r2SCAN+rVV10 run on Li2BaZnAs2 [P21/c] finished: ΔHf = -0.96 eV atom⁻¹
r²SCAN run on TlNbWO6 [R3m] (remark: without LO-TO splitting) finished: highest-frequency Γ mode without LO–TO splitting = 951 cm⁻¹
r²SCAN run on Mg3TeO6 [R3] finished: low-frequency dielectric constant = 9.0
r2SCAN+rVV10 run on LiAsSe2 [Cc] finished: crystal density = 4.53 g/cm^3, energy above the convex hull of competing phases = -22 meV atom⁻¹, cohesive energy (E_coh) = 3.16 eV atom⁻¹
r2SCAN+rVV10 run on CuIn2Se3I [P1] finished: ΔHf = -0.53 eV atom⁻¹
an independent-particle absorption spectrum (r2SCAN+rVV10, shifted to HSE06's gap) run on Nb3Se5Br7 [P21/m] finished: double refraction for 589 nm light = 0.273, real refractive index (589 nm) = 2.82, calculated absorption onset offset E_onset − Eg = 0.58 eV
r²SCAN run on WO3 [P6mm] finished: ε∞ = 5.02, lowest optical phonon frequency = -65 cm⁻¹, refractive index for light polarised along the slowest principal axis = 2.35, largest principal Born effective charge of W = 12.76 e [lab value: WO3 (P21/c): electronic permittivity = 5 (300 K)]
r2SCAN+rVV10 run on RbAu4In2 [I4/mcm] finished: magnetic moment = 0.00 μ_B/atom
r2SCAN+rVV10 with independent particles and HSE06's gap run on HgIn2S2 [P-3m1] finished: IPA optical dielectric constant = 7.49, polarization anisotropy of the absorption onset = 0.50 eV, photovoltaic efficiency limit for an absorber thickness of 500 nm = 20.7 %, α(589 nm) = 4.94 per μm
r²SCAN run on FeRh2Zn [Fm-3m] finished: energetic preference for ferromagnetism over the lowest-lying alternative ordering = 68 meV per magnetic atom
GGA-PBEsol run on Th5Sb4 [P63/mcm] finished: full-QHA αV/3 at 300 K (PBEsol) = 9.9 10⁻⁶/K, PBEsol percentage of the other modes' thermal expansion cancelled at 300 K by phonons that stiffen on expansion = 0.0 %, mismatch between the PBEsol mean linear thermal expansion coefficient over 300–1000 K and 8 × 10⁻⁶ K⁻¹ = 1.8 10⁻⁶/K
r²SCAN run on La2YAl2 [P4/mbm] finished: magnetic moment = 0.00 μ_B/atom
r2SCAN+rVV10 run on chalcopyrite ZnGeAs2 [I-42d] finished: low-frequency dielectric constant = 14.8
r²SCAN run on Ta4NiGa [P4/mcc] finished: volume = 16.1 Å³ per atom
at 0 K, r2SCAN run on NaRhPbH6 [F-43m] finished: largest clamped electro-optic coefficient = 25.99 pm/V, n³r^S in the optimum orientation = 331.7 pm/V, highest ratio of constant-strain n³r to relative permittivity along the field = 13.42 pm/V
r²SCAN run on SrIrPb3 [Pm-3m] finished: crystal density = 9.65 g/cm^3, cohesive energy (E_coh) = 3.43 eV atom⁻¹, total density of states (TDOS) at EF = 0.863 per eV per atom